{"formula": "ScSe2", "sg": "C2/m", "xc": "r2SCAN+rVV10", "net magnetization [μB per atom]": 0.00}